Simulation summary

We ran r2SCAN on the CoFeSi (112̄0) surface (space group P3̄m1) and found that its work function Φ is 4.8 eV. When the IrMn₃Zr₂ (011̄2) surface (space group R3̄m) is calculated with r2SCAN, the work function Φ is 3.9 eV.